Simulation summary

HSE06@PBE gives ordered Sn0.5Ge0.5S in Pmn21, orthorhombic a theoretical bandgap energy of 1.25 eV. GFN1-xTB (tight binding) gives ordered Si0.5Sn0.5 in R-3m, rhombohedral a stiffness matrix element C44 of 21.50 GPa, a ν (Hill average) of 0.356, a hardness (Vickers, empirical estimate) of 3.315 GPa, a polycrystalline P-wave velocity of 4.689 km/s, a S-wave velocity of the polycrystalline material of 2.217 km/s and a Debye temperature ΘD from the average sound velocity of 246.7 K. DFT-PBEsol gives Y3Sn6N11 in P4bm, tetragonal a hole eff. mass (directional harmonic avg.) of 1.357 mₑ. EAM (force field) gives L10 NiFe in P4/mmm, tetragonal (-0.8% uniaxial strain along [001]) a lowest optical phonon frequency at Γ (imaginary shown as negative) of 204.0 cm^-1. DFT-PBE gives CuPt-type GaAs0.5Sb0.5 (remark: doubtful) a DOS near EF (about ±0.2 eV) of 0.020 states/eV per atom. SevenNet-l3i5 (machine-learned potential) gives TiVO4 in Cmmm, orthorhombic a mean atomic volume of 10.5 Å3/atom. r²SCAN+rVV10 gives Sn2S3Se in P21/m (remark: doubtful: it includes the strain energy of another functional's geometry) a ΔEf of -0.55 eV atom⁻¹. DFT-PBEsol gives InGaNSb in R3m, rhombohedral (+0.8% biaxial strain in the (0001) plane) a lattice parameter a of 3.909 Å, a unit cell dimension c of 19.66 Å, a density ρ of 6.136 g cm⁻³, a mean nearest-neighbour (NN) spacing of 2.187 Å, a minimum first-shell coordination distance d_min of Sb of 2.570 Å and a distance from antimony to the furthest atom in its first coordination sphere of 2.857 Å.